crystal	symmetry	functional	N(E) within ~0.2 eV of EF [states/eV per atom]
Ga2Al2PBi3	Amm2	TASK	0.029